compound	space group	experiment	functional	QSGW direct band gap [eV]
defect chalcopyrite ZnGa2Te4	-	band gap = 1.35 eV (defect chalcopyrite, 298 K, structure assignment uncertain)	QSGW	2.48
PdS	P42/mmc	PdS (P42/m): band gap = 1.6 eV (approximate, n-type)	QSGW	1.01
chalcopyrite AgInSe2	I-42d	band gap = 1.18 eV	QSGW	1.38
chalcopyrite CdGeP2	I-42d	band gap = 1.8 eV	QSGW	1.84